First-principles data

Compound, Symmetry, System, Functional, Remark, Result
BaCo(PO4)2, "R-3, #148", at 600 K, r2SCAN+U, -, cutoff frequency for 50% of the phonon heat transport 75 1/cm; cutoff frequency for 90% of the phonon heat transport 352 1/cm
CaIrF6, "R-3, #148", -, DFT-r2SCAN, -, calculated direct band gap 0.59 eV
Na4Al3Ge3O12Cl, P-43n, -, DFT-r2SCAN, -, largest longitudinal component of the piezoelectric stress tensor in any direction 0.24 C m⁻²; maximum d_33 over all directions 3.9 pC/N; largest shear piezoelectric strain coefficient 6.7 pC/N; hydrostatic d coefficient magnitude 0.0 pC/N; maximum longitudinal piezoelectric voltage coefficient 84.6 mV m/N; largest squared electromechanical coupling coefficient for thickness vibration 1.3 %
LaGaOS2, "Pbcm, #57", -, DFT-r2SCAN, -, frequency of the strongest IR mode 334 1/cm; integrated IR intensity (strongest peak) 471 km/mol; total IR intensity 3217 km/mol; highest polar LO phonon frequency 703 1/cm
Sn3IrS8, "C2/m, #12", at 300 K, r2SCAN+rVV10, -, cubic-to-harmonic force ratio in percent at classical thermal displacements 17; four-phonon share of heat-carrying phonon scattering in per cent 5; percentage of κ_lat carried by phonon coherences 2
GaPO3S, "P1, #1", negative charge carriers (e⁻), HSE06 + SOC, -, thermoelectric power at 900 K and a carrier density of 1e+18 cm⁻³ -547 μV/K; thermoelectric power at 900 K and a carrier density of 1e+19 cm⁻³ -350 μV/K; thermoelectric power at 900 K and a carrier density of 1e+20 cm⁻³ -167 μV/K
Ba3CaFe2O9, "P6_3/mmc, #194", at 600 K, r2SCAN+U, -, phonon thermal conductivity along the a axis 1.4 W/(m K); b-axis lattice thermal conductivity 1.4 W/(m K); lattice thermal conductivity along [001] 1.7 W/(m K)
MnRhTiSe4, "Cm, #8", at 600 K, DFT-r2SCAN, "metallic, and in good metals electrons carry most of the heat; the lattice part leaves out scattering by electrons, so may be too high", intragrain lattice thermal conductivity along a for a grain size of 100 nm 0.62 W/(m K); b-axis κ_ph within one 100 nm crystallite 1.1 W/(m K); c-axis κ_ph within one 100 nm crystallite 0.68 W/(m K)